Simulation summary

crystal  symmetry  case  theory  remark  result
alpha-quartz O2Si  P3_221  fluorine atom occupying an oxygen lattice site complexed with a sulfur atom occupying an oxygen lattice site, charge 0, spin 1/2, about C1 symmetry, nucleus: F with 1 Si at 1.58 Å, part of the defect, 2.88 Å from the atom with the most spin  HSE06  this charge is never the stable one; in a test radical the isotropic part was over 25% off the all-electron value  ¹⁹F isotropic hyperfine interaction A_iso -2.71 MHz; ¹⁹F axial hyperfine parameter (A∥ − a_iso)/2 1.23 MHz
As dangling bond (back-bonded to two Ga) near the Al2O3/As-terminated GaAs(001) interface  -  0.7 Å into the GaAs from interface 1, the upper As-terminated (001) face of GaAs against Al2O3, total charge 0, reaction: among the atoms of As• + NH3, a step that breaks As-As, Al-N and N-H and forms As-N, As-H and Al-N  LC-ωPBE  one path at one site in one model; the dangling bond's spin starts on another atom; not checked against measurements  reaction energy, ΔE 0.77 eV
aqueous cleavage of the Si-N bond of SiCl(OH)2-NHSiH3 (a cluster model of nitride with leftover Cl) by HF with H3PO4  -  associative route in 1 M pre-associated etchant with 3 extra explicit solvent waters  ωB97M-V/C-PCM//B3LYP-D4  this method missed its lab check; in ωB97M-V/SMD it lies below a neighboring minimum, so is no barrier from that side  G(TS1) − G(separated reactants) for Si–O bond formation with H transfer at 25 °C 44.0 kJ mol⁻¹; G_rel of the 2nd TS (H transfer, 25 °C, reference: reactants at infinite separation) 48.2 kJ mol⁻¹
gaseous SiClI3  -  name: chlorotriiodosilane  binary-encounter-Bethe (BEB) theory on G0W0 levels//ωB97X-D3(BJ)  not checked against measurements  electron energy at the ionization cross section maximum 56 eV
amorphous InGaZnO_x (In/Ga/Zn molar ratio 4/1/1)  -  O atom (bonded to 4 In; 2.67 Å from the defect) at interstitial H (charge -1; as H on metal; nearest metals Zn at 1.6 Å, In at 2.4 Å, Ga at 2.9 Å, In at 3.0 Å and In at 3.0 Å)  r2SCAN  not checked against measurements; a learned potential made the glass; usually not the lowest form at this charge; without the cell's charged background, about 0.2 eV higher per unit of positive charge; with the core hole its sign may differ  initial-state ΔBE(O 1s) vs. the O mean in the defect-free film 0.06 eV; initial-state O 1s core-level binding energy shift relative to the same atom in the defect-free structure -0.11 eV
interstitial carbon close to the interface of Al2O3 with the (0001) face of 4H-SiC  -  1.7 Å into the 4H-SiC from interface 2, the C face, (000-1), of 4H-SiC against Al2O3, bonded to 2 C at charge +2, bonded to 2 C + 1 Si at charge -2  HSE06  one site in one model; a metastable level; includes a wider rearrangement of the stack; the defect moves or rebonds away from this site; not converged with the cell's size; this method missed its lab check  Fermi level above the 4H-SiC VBM at which charge states +2 and +1 have equal formation energy 1.37 eV; +2/+1 charge-transition level with respect to the 4H-SiC CBM, positive below it 1.77 eV; Et − Ev (+2/+1), a-Al2O3 3.85 eV; Ec − E(+2/+1), amorphous Al2O3 1.59 eV; Fermi level above the 4H-SiC VBM at which charge states +1 and 0 have equal formation energy 0.85 eV; +1/0 charge-transition level with respect to the 4H-SiC CBM, positive below it 2.28 eV
GaP  -  interstitial hydrogen atom, N↑ − N↓ equivalent to 1 μB at q = 0 and 0 μB at q = -1, higher-lying local minimum at q = -1  HISS  one charge is never the lowest (negative U); such values missed their lab check  vertical emission energy for radiative electron capture at charge state 0 0.36 eV; vertical optical ionization energy, electron to the conduction band, initial charge state -1 0.93 eV; vertical photoluminescence energy for hole capture at charge -1 1.61 eV; vertical optical ionization energy, hole to the valence band, initial charge state 0 2.19 eV
Si  -  substitutional arsenic dopant complexed with a substitutional arsenic dopant, μ_tot(q = +1) = 1 μB, μ_tot(q = 0) = 0 μB  DD-r²SCAN  it has rearranged away from the named sites; the pair isn't bound at some charges; one vibration describes it poorly; from an extrapolated curve; such barriers missed their lab check, and real ones can be far lower  Eb,p (classical, CC diagram, q = 0 before capture) 0.01 eV
bare α-Al2O3(1-102)  -  reacted acetic acid (split into C2H3O2 (on Al) and H (on O)), coverage 0.82 per nm²  r²SCAN on r²SCAN+rVV10 geometries  other products may be lower  vacuum level (VL) shift due to the adsorbate, referenced to the adsorbate-free surface -0.43 eV
(111)-oriented rhodium with a clean surface  -  etch step CCl4(g) → CCl3 (on 2 Rh) + Cl (on 3 Rh), where the CCl3 is held only through its Cl, with no bond from its C to the surface (CCl4 breaking its C-Cl bond), in-plane supercell area: 0.99 nm2  r²SCAN+rVV10  not checked against measurements; a far lower form of the product probably exists; r2SCAN+rVV10's magnetism here may be an artefact  reverse activation barrier, Ea,rev 0.58 eV
Hf at the Σ17 (530)[001] symmetric tilt boundary in bcc Mo  -  one impurity atom per 0.87 nm²  RPBE  only its sign in r2SCAN was checked against measurements  Rice-Wang strengthening energy per solute atom (positive = strengthening, negative = embrittling), solute left at its as-cleaved site -0.02 eV
HfO4Zr  Pc  aluminum atom occupying a zirconium lattice site complexed with a tungsten atom occupying a hafnium lattice site, polar orthorhombic phase, Hf and Zr in alternate (001) planes, charge -2, spin 3/2, about C1 symmetry, nucleus: O with 1 Al at 1.87 Å, 1 W at 2.09 Å and 1 Zr at 2.15 Å, 2.09 Å from the atom with the most spin  r²SCAN on HSE06 geometries  in a test radical the isotropic part was over 25% off the all-electron value  Fermi contact hyperfine coupling a_iso of ¹⁷O -8.49 MHz; anisotropic ¹⁷O hyperfine coupling constant b (A∥ = a + 2b) 2.90 MHz
CH2OH adsorbed on Ru(10-15) precovered with 0.6 cymene per nm²  -  1.69 nm² cell, cymene: p-cymene  rev-vdW-DF2  the search may have missed a lower arrangement of the layer  net atoms-in-molecules (AIM) charge of the adsorbate -0.26 e; work function change upon adsorption, ΔΦ -0.03 eV; wavenumber of the stiffest harmonic adsorbate mode 3267 cm⁻¹
β-Ga2O3  C2/m  lead atom occupying a gallium lattice site, direction-averaged, octahedral Ga position, defect charge +1, N_defect = 1 x 10^20 cm^-3, carrier scattering of phonons omitted  PBEsol (partly with r²SCAN force constants) + T-matrix and Boltzmann transport  the same calculation in r2SCAN missed its lab check on dopants that give free carriers; the defect's scattering is probably a little low  lattice thermal conductivity at room temperature with defect scattering from force-constant changes only 15.5 W m-1 K-1
wurtzite GaN  P63mc  Mn on Ga's site next to a vacancy of N, charge +3, spin 2, about Cs symmetry, nucleus: N with 1 Mn at 1.88 Å and 3 Ga at 1.93 to 1.99 Å, 1.88 Å from the atom with the most spin, mean of 2 alike  DD-PBE0 on HSE06 geometries  -  ¹⁴N isotropic hyperfine coupling constant 0.36 MHz; nitrogen-14 anisotropic hyperfine parameter (A∥ − a)/2 -1.24 MHz; ¹⁴N nuclear quadrupole coupling constant -1.15 MHz; spin density integrated over the atom's Voronoi cell 0.026 electrons
V_O near the a-ZrO2/a-Al2O3 interface  -  0.9 Å from interface 1 on the amorphous Al2O3 side  TASK  one site in one model; a metastable level in HSE06; includes a wider rearrangement of the stack; a lower structure may be missing; the same calculation in HSE06 missed its lab check  Et − Ev (+2/+1), a-ZrO2 3.59 eV